Calculated properties

Crystal	Space group	Case	Functional	Remark	Binding energy of interstitial He to the vacancy (positive if they attract, without zero-point energy) [eV]	Binding energy of interstitial He to the vacancy (positive if they attract, with zero-point energy from r2SCAN) [eV]
cubic Rh	Fm-3m	bound vacancy–helium pair, nearest neighbors of He: 12 Rh	PBEsol on rescaled r²SCAN geometries	not checked against measurements	3.62	3.64